DFT results

With DFT-r2SCAN, we obtain for Hg2Pt2Ga (C2/c, #15) a volume of 19.2 Å³/atom.
With rSCAN, we obtain for Cs2Cu2ZrTe4 (C222, #21) (remark: doubtful: it includes the strain energy of another functional's geometry) a formation energy of -0.84 eV/atom.